{"formula": "B4C", "sg": "Cm", "case": "element: C", "xc": "r²SCAN", "avg. screening shift (C 1s) [eV]": 0.13}